## Si diffusion along the Σ5 (001) twist grain boundary in bcc Mo
DFT (PBEsol) results
remark: the same calculation in r2SCAN missed its lab check
energy change on segregation from the lowest-energy site in bulk Mo (negative if energetically favourable): -0.80 eV